First-principles data

compound & symmetry & method & remark & formation enthalpy [eV per atom] \\
\hline
rhombohedral TaZr2Se6 & R-3 & HSE06+D3(BJ) & doubtful: it includes the strain energy of another functional's geometry & -1.28 \\
monoclinic SnCd2Ag4GeS8 & Pm & DFT (PBEsol) & - & -0.35 \\
trigonal Pb2SnPd9 & P-3m1 & MACE-MPA-0 (machine-learned potential) & - & -0.37 \\
cubic BiAu4Ba & F-43m & r²SCAN+D3(BJ)-ATM & - & -0.41 \\